Computed values

HfSi$_6$CGe$_6$ in No. 8 / PBEsol / formation energy 0.2 eV per atom
LiNbRuSi in F-43m / r²SCAN / formation energy -0.6 eV per atom
In$_4$Al$_3$PAs$_6$ in No. 160 / LDA (remark: doubtful: it includes the strain energy of another functional's geometry) / formation energy -0.3 eV per atom
2H-WTe$_2$ / rev-vdW-DF2 / formation energy -0.1 eV per atom [experiment: WTe2 (Pmn21): formation enthalpy = -38 kJ/mol (single crystal, 298.15 K, fluorine combustion calorimetry)]
CsTaI$_6$ in No. 12 / mBEEF / formation energy -0.9 eV per atom
La2CoIr3B4C2 in C222 / r²SCAN / formation energy -0.6 eV per atom
SrAu$_3$Ga$_2$ in No. 191 / PET-OMat-S (machine-learned potential) / formation energy -0.5 eV per atom
Zr$_2$Pt$_2$GaBi in No. 122 / PBEsol / formation energy -0.9 eV per atom